Calculations on a defect pair of an oxygen vacancy defect and a substitutional yttrium impurity at the hafnium site in hafnium zirconate (HfZrO4) in Pc (polar orthorhombic phase, Hf and Zr in alternate (001) planes, charge 0, spin 1/2, on the O site with 2 Hf and 1 Zr at a mean 2.11 Å, about C1 symmetry, nucleus: Hf with 6 O at 2.02 to 2.22 Å, 3.6 Å from the atom with the most spin) with HSE06 hybrid DFT yield a net spin on the atom (in its Voronoi cell) of 0.145 electrons, a net s spin on the atom (in its PAW sphere) of 0.002 electrons, a net p spin on the atom (in its PAW sphere) of 0.005 electrons and a net d spin on the atom (in its PAW sphere) of 0.050 electrons. Calculations on interstitial nitrogen in wurtzite zinc monoxide (charge 0, spin 1/2, about Cs symmetry, nucleus: N with 1 O at 1.36 Å and 2 Zn at 1.93 to 1.94 Å, part of the defect and with the most spin) with HSE06 hybrid DFT yield a net p spin on the atom (in its PAW sphere) of 0.493 electrons. Calculations on the band of the O-H stretch of hydrogen-bonded OH bonded to two Al (the higher in wavenumber of 2 such; one mode per cell) at the reacting site after the step O-H* + HfCl4 → O-HfCl3* + HCl on amorphous Al2O3 with a surface OH density of 7.2 nm⁻² (1.1 nm² surface cell) with rev-vdW-DF2 (remark: not checked against measurements; one small patch, and a learned potential made the glass; other bonds also changed, which the equation doesn't show; the product may have lower forms) yield an infrared intensity (per cell, field normal to the surface) of 69 km/mol. Calculations on the etch step (*O)3Si(OH) + HF(g) + HF(g) → (*O)2SiF(OH) + *OH + HF(g) (HF breaking the Si-O back bond, with a second HF as the proton's relay) on α-quartz SiO2(10-10) with 7.6 vicinal silanols per 100 Å² (cell area 1.31 nm²) with r2SCAN+rVV10 yield a length of the new Si-F bond in the product of 1.61 Å and a length of the new O-H bond in the product of 0.96 Å. With harmonic transition-state theory on rev-vdW-DF2, we obtain for the reaction Mo((CH3)3CN)2Cl2* → Mo((CH3)3CN)2Cl* + Cl* on Mo(110) precovered with 11.4 Si per nm² (1.75 nm² cell) (remark: this method missed its lab check on clean surfaces' barriers; the surface itself rearranges; may be too fast, as any rise to the separated fragments isn't counted) a log10 of the reaction probability per collision from the gas (300 °C) of 0.0. Calculations on a rocksalt-structured MgO/ZnO superlattice with (110) interfaces (2 and 1 cation planes in turn, stress-free, space group Immm, pseudocubic axes a ≤ b, single domain at 0 K and fixed strain) with DFT-LDA (remark: not checked against measurements; r2SCAN+rVV10 misses the rise in permittivity seen in real (Be,Mg)O films) yield a mean static permittivity of 12.9, a static permittivity normal to the layers of 12.2, a static permittivity along a of 13.0, a static permittivity along b of 13.0 and a static permittivity along c of 12.7. Calculations on a free-standing 1.87 nm thick (01-11) film of Ta2N in P-3m1 (24 atomic layers, both faces Ta-terminated and cut 0.18 Å above the next N layer, 300 K, current along [2-1-10]) with PBEsol + non-self-consistent spin-orbit coupling on rescaled r2SCAN geometries (remark: not checked against measurements) yield a ballistic conductance per width of 13.4 G₀/nm, a ballistic conductance per cross-sectional area of 0.557 ×10¹⁵ S/m², a ratio to the bulk's ballistic conductance per area of 0.851 and a ratio to the bulk's conductivity (at the same constant relaxation time) of 0.564. Calculations on C2H6* → 2 CH3* on Al-terminated NiAl(100) with harmonic transition-state theory on optB88-vdW//rev-vdW-DF2 (remark: the same calculation in rev-vdW-DF2 missed its lab check on barriers) yield a log10 of the forward rate constant in s⁻¹ (200 °C) of -8.2, a log10 of the forward rate constant in s⁻¹ (300 °C) of -4.6, a log10 of the forward rate constant in s⁻¹ (400 °C) of -2.0, a log10 of the backward rate constant in s⁻¹ (300 °C, per site at unit coverages) of -14.6 and a log10 of the reaction probability per collision from the gas (300 °C) of -16.2. With r2SCAN meta-GGA, we obtain for a Zn atom (bonded to 4 O at 1.94 to 2.14 Å) (the higher in coupling of 2 such) in amorphous oxide with a metal composition of In:Ga:Zn = 1:1:2 (quenched sample no. 7, free of defects) (remark: such values missed their lab check; a learned potential made the glass) a quadrupole coupling C_Q of ⁶⁷Zn of 24.8 MHz and a field-gradient asymmetry η of 0.41. With RPBE//r2SCAN+rVV10, we obtain for the removal of one surface atom as RuI3(g) on I/Ru(0001) with 11.9 I atoms nm⁻² adsorbed on the originally clean surface (0.76 nm² supercell) (remark: not checked against measurements; a rebuilt layer, which a real surface needn't reach; an upper bound) a removal energy (at the easiest site found, with any ligands taken from the surface) of 0.34 eV. Calculations on a defect pair of a boron vacancy defect and a substitutional sulfur impurity at the nitrogen site in boron nitride (BN) in F-43m (charge +1, spin 1/2, about Cs symmetry, nucleus: B with 4 N at 1.55 to 1.58 Å, 1.55 Å from the atom with the most spin, mean of 2 alike) with PBEsol on HSE06 geometries (remark: may be spin-contaminated) yield an isotropic ¹¹B hyperfine coupling a of -9.38 MHz, an axial ¹¹B hyperfine coupling b (A∥ = a + 2b) of 1.67 MHz, a quadrupole coupling eQVzz/h of ¹¹B of 0.29 MHz and a net spin on the atom (in its Voronoi cell) of 0.001 electrons. With transition-state theory with Eckart tunneling on ωB97M-V//ωB97X-D3(BJ), we obtain for the gas-phase protolysis Mo((CH3)3CN)2(N(CH3)2)2 + N2H4 → Mo((CH3)3CN)2(N(CH3)2)(NH2NH) + HN(CH3)2 (remark: this method missed its lab check on rates) a log10 of the rate constant in cm³ molecule⁻¹ s⁻¹ (100 °C, high-pressure limit) of -21.8, a log10 of the rate constant in cm³ molecule⁻¹ s⁻¹ (200 °C, high-pressure limit) of -20.6, a log10 of the rate constant in cm³ molecule⁻¹ s⁻¹ (300 °C, high-pressure limit) of -19.8 and a log10 of the rate constant in cm³ molecule⁻¹ s⁻¹ (400 °C, high-pressure limit) of -19.1. Calculations on an O atom (neighbours In at 2.10 Å (which has 5 O), In at 2.15 Å (6 O), In at 2.17 Å (6 O)) in In-Ga-O in the amorphous phase (In:Ga at. ratio 3:1) (pristine, quenched model 7, 1 eV broadening, energies calibrated against the measured ZnO peak) with r2SCAN with half a core hole (remark: not checked against measurements; a learned potential made the glass) yield a peak cross-section of the O K-edge absorption (1st of 2 peaks) of 1.24 Mb and a peak cross-section of the O K-edge absorption (2nd of 2 peaks) of 0.82 Mb. With DD-r2SCAN, we obtain for a defect pair of a nitrogen vacancy defect and a substitutional iron impurity at the gallium site in wurtzite gallium mononitride (net magnetization 5 μB (q = +1), 4 μB (q = 0)) (remark: such values missed their lab check) an emission width at 0 K (electron capture at charge +1) of 0.37 eV and an emission width at 0 K (hole capture at charge 0) of 0.38 eV. Calculations on one adsorbed tantalum atom at a step with a triangular microfacet (B type) on the (111) surface of platinum with transition-state theory on RPBE with PBEsol's prefactor (remark: the same calculation in r2SCAN+rVV10 missed its lab check on barriers; the adatom is metastable, as it's lower once it enters or rearranges the surface; the program warned about an electronic state) yield a rate per path of descending the step by a hop (25 °C) of 0.013 s⁻¹, a rate per path of descending the step by a hop (100 °C) of 9.6 s⁻¹, a rate per path of descending the step by a hop (250 °C) of 19000 s⁻¹ and a rate per path of descending the step by a hop (400 °C) of 1.2e+06 s⁻¹. Calculations on interstitial boron in luzonite-type Ga3AlAs4 (ordered compound, μi set to the pure elements) with HSE06 hybrid DFT (remark: a lower state may be missing; not checked against measurements) yield a formation energy with Fermi level in mid gap of 4.04 eV, a most stable charge with Fermi level in mid gap of 1 e, a formation energy with Fermi level at valence band top (charge +1) of 3.20 eV and a formation energy with Fermi level at valence band top (charge -1) of 5.57 eV. With r2SCAN meta-GGA, we obtain for a defect pair of a substitutional zinc impurity at the gallium site and a substitutional fluorine impurity at the oxygen site in monoclinic gallia (charge 0, O position with CN 3 and d(O–Ga) = 1.84–1.94 Å, plus Ga position with CN 4 and d(Ga–O) = 1.84–1.87 Å) a Bader charge of O (mean over 2 atoms 2.3 Å from the defect's centre) of -1.29 e, a Bader charge of O (one atom 2.5 Å from the defect's centre) of -1.29 e, a Bader charge of Ga (mean over 2 atoms 2.8 Å from the defect's centre) of 2.01 e, a Bader charge of O (mean over 2 atoms 3.1 Å from the defect's centre) of -1.29 e, a Bader charge of Ga (mean over 2 atoms 3.1 Å from the defect's centre) of 1.91 e and a Bader charge of O (mean over 2 atoms 3.2 Å from the defect's centre) of -1.30 e. Calculations on an O atom (of a hydroxyl; neighbours Ga at 1.97 Å (which has 4 O), Ga at 1.97 Å (5 O); H at 0.983 Å; 0.98 Å from the defect) at interstitial H (charge +1; as a hydroxyl; nearest metals Ga at 2.4 Å, Ga at 2.4 Å, Ga at 2.7 Å, In at 3.1 Å and Ga at 3.1 Å) in amorphous oxide with a metal composition of In:Ga:Zn = 1:4:1 (broadening = 1 eV, energy calibrated to expt. ZnO peak) with r2SCAN with a full core hole (remark: such values missed their lab check; a learned potential made the glass) yield an onset of the O K-edge absorption (where the cross-section reaches 0.25 Mb) of 533.96 eV, a centroid of the O K-edge absorption (over 528 to 548 eV) of 539.59 eV, a peak energy of the O K-edge absorption (1st of 2 peaks) of 538.4 eV and a peak energy of the O K-edge absorption (2nd of 2 peaks) of 546.8 eV. Calculations on the reaction SnH3* + F* + H2(g) → SnH4* + HF(g) at a top Sn atom (originally bonded to 5 O and 1 F) on surface-fluorinated rutile-type SnO2(110) with an areal F density of 9.3 nm⁻² (1.29 nm² supercell) with ωB97M-V//r2SCAN+rVV10 (remark: not checked against measurements; a state may be metastable; sensitive to the slab's thickness; the last uptake includes an O atom's return to its site) yield a reaction energy of the ligand's uptake of 1.12 eV. With r2SCAN meta-GGA, we obtain for Pca2₁ Hf0.5Zr0.5O2 ((011) thin film, in-plane biaxial strain 0%, one Hf16Zr16O64 quasirandom supercell, homogeneous ferroelectric switching along the Pbcm path in which O²⁻ penetrates the cation planes) (remark: not checked against measurements) a switching barrier of 163.7 meV per formula unit and a spontaneous polarization (half the charge switched along c) of 68.5 μC/cm². Calculations on one impact of a neutral 75 eV Ar atom on fluorine-terminated silicon (100) in the 2×1 reconstruction (one F at each end of every dimer) (incident normally, aim point 0.1 Å from the uppermost atom, F, path passing F 1.5 Å above the top at 0.11 Å and Si at the top at 0.60 Å, slab at 0 K, depth is distance below the host's highest atom, negative above it) with r2SCAN molecular dynamics (remark: one trajectory, not a mean) yield a gain in potential energy (at 451.6 fs) of 32.19 eV and a gain in potential energy (at 577.6 fs) of 28.10 eV. With r2SCAN molecular dynamics, we obtain for the recoil ejection of HfS from the surface of S-substituted monoclinic HfO2(-111) (3.1 S/nm² on O sites, starting from the bare surface) (17.27 eV recoil along the outward surface normal applied to HfS as a unit, bridging ligands included, 4 Hf-O, 1 Hf-S and 1 S-Hf surface bonds, Hf 1.48 Å beneath the topmost atom, 1.31 nm² supercell, T = 0 K, single MD trajectory, fragment taken as the kicked atoms with any ligands carried along, less any that detached) (remark: may be off, as the trajectory didn't conserve energy well) a magnetic moment within the departing fragment's atomic spheres (at 140.83 fs) of 0.00 μB, a magnetic moment within the departing fragment's atomic spheres (at 182.83 fs) of 0.00 μB, a magnetic moment within the departing fragment's atomic spheres (at 245.82 fs) of 0.00 μB and a magnetic moment within the departing fragment's atomic spheres (at 314.82 fs) of 0.00 μB. Calculations on the gas-phase formation of HfH(CH3O)3 and GeH3OCH3 from Hf(CH3O)4 and GeH4 via ligand exchange with collision-limit rate theory on CCSD(T)//ωB97X-D3(BJ) (remark: not checked against measurements; no saddle was found, and the real rate may be far lower) yield a log10 of an upper bound on the rate constant in cm³ molecule⁻¹ s⁻¹ (100 °C, high-pressure limit) of -27.9, a log10 of an upper bound on the rate constant in cm³ molecule⁻¹ s⁻¹ (200 °C, high-pressure limit) of -23.4, a log10 of an upper bound on the rate constant in cm³ molecule⁻¹ s⁻¹ (300 °C, high-pressure limit) of -20.5 and a log10 of an upper bound on the rate constant in cm³ molecule⁻¹ s⁻¹ (400 °C, high-pressure limit) of -18.4. Calculations on a surface O atom (bonded to 2 Ti, and to Mo of the adsorbate; 1.1 Å below the adsorbate-free surface's top heavy atom) beside the adsorbed product of the step O-H* + MoO2Cl2 → O-MoO2Cl* + HCl on surface-hydroxylated anatase TiO2(001) (4.7 OH_t/nm²) (0.78 nm⁻² coverage) with PBEsol ΔSCF on r2SCAN+rVV10 geometries (remark: its lab check passed, but had no case like this; the real surface's full reconstruction is left out; the product may have lower forms) yield a core-level O 1s binding energy (from the vacuum level of the adsorbate-free surface, calibrated to one measured line) of 536.12 eV and a core-level O 1s binding-energy shift (relative to the substrate's own line) of 0.44 eV. With r2SCAN + defect scattering theory, we obtain for the rearranged defect that replaces one Pd with C in PdSi in Pnma (remark: not checked against measurements; less reliable, as a host atom has left its site) a residual resistivity in the dilute limit (averaged over directions) of 34.6 μΩ cm per at.%, a residual resistivity in the dilute limit (along a) of 24.8 μΩ cm per at.%, a residual resistivity in the dilute limit (along b) of 36.0 μΩ cm per at.% and a residual resistivity in the dilute limit (along c) of 43.0 μΩ cm per at.%. With r2SCAN+rVV10, we obtain for I on Te's site in Mg3CdTe4 in P-43m (an ordered alloy) a Bader charge of the I atom (defect charge +1) of -0.84 e and a Bader charge of the I atom (defect charge -1) of -0.88 e. With r2SCAN ΔSCF on HSE06 geometries, we obtain for a Si atom (bonded to 1 B at 2.07 Å and 3 Si at 2.36 to 2.40 Å; bonded to the added B; 0.8 Å into the Si from the interface) at a Si dangling bond (backed by two O and one Si) with B in place of the Si (charge 0; 1.0 Å into the amorphous SiO2 from the interface) in a stack of (110)Si/SiO2 structure (remark: atoms' shifts narrowly missed their lab check; one small model of the interface; the frozen core made Si's shifts 12% too large in test molecules) a core-level Si 2p binding-energy shift (relative to the mean line inside the Si without the defect) of -0.13 eV. With r2SCAN + one-dimensional multiphonon theory with HSE06 coupling, we obtain for a defect pair of an arsenic vacancy defect and a substitutional sulfur impurity at the arsenic site in zinc-blende gallium monoarsenide in F-43m (net magnetization 0 μB (q = +2), 1 μB (q = +1)) (remark: one charge is never the lowest (negative U); the pair isn't bound at some charges; the carrier changes its orbital on the way; one vibration describes it poorly; from an extrapolated curve; other routes probably dominate; such values missed their lab check badly, and real capture can be far faster) a direct multiphonon capture cross-section at 300 K (electron capture at charge +2) of 1e-14 cm². With r2SCAN on r2SCAN+rVV10 geometries, we obtain for a free-standing (101) slab of tetragonal (P42/nmc) Hf0.5Zr0.5O2 with 6 cation layers (hkl referred to a 3.6×3.6×5.2 Å cell, Hf/Zr alternating planes, clean surfaces, 1 Zn substituting Hf and 1 O vacancy per 45 Å², dopants in the topmost cation layer) (remark: not checked against measurements; the doped film is only metastable) a solution energy (taking up wurtzite ZnO and giving off monoclinic HfO2) of 0.379 eV per Zn and a change on doping in the vacuum-level step (face near the dopants minus far face) of -0.06 eV. Calculations on an O atom (bonded to 2 In and 2 Ga; to 2 In and 1 Ga without the defect; 3.68 Å from the defect) at interstitial H (charge -1; as H on metal; nearest metals In at 1.8 Å, In at 2.0 Å, Ga at 2.4 Å, Ga at 3.3 Å and Ga at 3.6 Å) in In-Ga-O in the amorphous phase (In:Ga at. ratio 2:1) with LAK on r2SCAN geometries (remark: such values missed their lab check; a learned potential made the glass; usually not the lowest form at this charge) yield a quadrupole coupling C_Q of ¹⁷O of 1.95 MHz. With HSE06 on r2SCAN geometries, we obtain for a Zn atom (bonded to 4 O at 1.93 to 2.15 Å) in Ga-Zn-O in the amorphous phase (Ga:Zn at. ratio 1:5) (quenched sample no. 5, free of defects) (remark: such values missed their lab check; a learned potential made the glass) a quadrupole coupling C_Q of ⁶⁷Zn of 25.2 MHz. Calculations on a Ga atom (bonded to 5 O; 3.29 Å from the defect) at two interstitial H from a split H2 (charge 0; as one H on metal and a hydroxyl; the metals nearest to either H are Zn at 1.7 Å, Zn at 1.8 Å, Zn at 2.2 Å, In at 2.6 Å and In at 2.8 Å) in amorphous oxide with a metal composition of In:Ga:Zn = 2:1:3 with r2SCAN meta-GGA (remark: not checked against measurements; a learned potential made the glass; with the core hole its sign may differ) yield an initial-state Ga 1s binding-energy shift (relative to its element's mean in the defect-free film) of 0.10 eV and an initial-state Ga 1s binding-energy shift (relative to the same atom without the defect) of 0.03 eV.